crystal, symmetry, theory, result
Cu2Sb2SnSr, P-3m1, PET-MAD-S 1.6 (machine-learned potential), "C44 27.68 GPa; Voigt-Reuss-Hill Poisson ratio ν_VRH 0.295; speed of sound (longitudinal, polycrystalline) 3.660 km s⁻¹; transverse acoustic velocity v_T in polycrystalline form 1.974 km s⁻¹; Debye temperature derived from elastic moduli 225.5 K"
BaHfNb2O8, P-3m1, PBEsol, "C33 95.63 GPa; C44 17.59 GPa; Voigt-Reuss-Hill Poisson ratio ν_VRH 0.347; speed of sound (longitudinal, polycrystalline) 4.440 km s⁻¹; transverse acoustic velocity v_T in polycrystalline form 2.150 km s⁻¹; Debye temperature derived from elastic moduli 275.9 K"
Ag2CdSnTe4, I-42m, HSE06, calculated smallest valence-to-conduction band gap at the same k-point 0.568 eV; median optical transition energy 3.694 eV
CuAu-ordered InGaP2, P-4m2, MACE-MPA-0 (machine-learned potential), enthalpy of formation -0.31 eV atom⁻¹